Simulation summary

formula  symmetry  system  functional  mean outward NN displacement Δr around the defect [Å]  maximum host-atom displacement [Å]
Sr$_{3}$Ca$_{3}$As$_{4}$P$_{2}$  P$\bar{6}$2m, no. 189  neutral calcium-on-strontium antisite defect (CaSr), 36-atom cell  DFT-r2SCAN  -0.062  0.064
La3ZnO6  Cmc21  neutral La vacancy (site 1 of 2), 40-atom cell  DFT-r2SCAN  0.440  1.182
SrYAgSe$_{3}$  P2$_{1}$/m, no. 11  neutral yttrium vacancy (VY), 24-atom cell  DFT-r2SCAN  0.122  0.278
ZrFe$_{4}$P$_{2}$  P4$_{2}$/mnm, no. 136  neutral phosphorus vacancy (VP), 28-atom cell  DFT-r2SCAN  -0.133  0.203
Ta$_{2}$Nb$_{2}$MoSe$_{10}$  R3m, no. 160  neutral tantalum vacancy (VTa) (site 2 of 2), 45-atom cell  r2SCAN+D3(BJ)  -0.027  0.075
TaNb$_{4}$Cu$_{4}$Si$_{4}$  I4/m, no. 87  neutral niobium vacancy (VNb), 26-atom cell  DFT-r2SCAN  -0.028  0.143
LaAu6  C2/c  neutral La-on-Au antisite (site 2 of 3), 28-atom cell  DFT-r2SCAN  0.084  0.486
SrCaPt  F$\bar{4}$3m, no. 216  neutral platinum vacancy (VPt), 48-atom cell  DFT-r2SCAN  0.123  0.496
MgCoB  P4/nmm, no. 129  neutral cobalt-on-boron antisite defect (CoB), 24-atom cell  DFT-r2SCAN  0.078  0.080
NbCo$_{4}$Ag  F$\bar{4}$3m, no. 216  neutral cobalt-on-silver antisite defect (CoAg), 24-atom cell  DFT-r2SCAN  -0.040  0.069
IrAgCu6  P4/mmm  neutral Ag vacancy, 32-atom cell  DFT-r2SCAN  -0.074  0.107
In$_{4}$GaAl$_{2}$N$_{7}$  Cm, no. 8  neutral indium vacancy (VIn) (site 4 of 4), 28-atom cell  DFT-HSE06  0.159  0.254
HgZn$_{3}$SeTe$_{3}$  Amm2, no. 38  neutral zinc vacancy (VZn) (next to 2 Se and 2 Te), 32-atom cell  DFT-r2SCAN  0.015  0.153
Ba$_{2}$SrZn  P4/mmm, no. 123  neutral strontium-on-barium antisite defect (SrBa), 32-atom cell  DFT-r2SCAN  -0.032  0.053
CsH$_{5}$P$_{2}$O$_{8}$  P$\bar{1}$, no. 2  neutral oxygen vacancy (VO) (site 8 of 8), 32-atom cell  DFT-HSE06  -0.675  0.741
Y$_{2}$IrNi  P4/mmm, no. 123  neutral iridium-on-yttrium antisite defect (IrY), 32-atom cell  DFT-r2SCAN  -0.216  0.353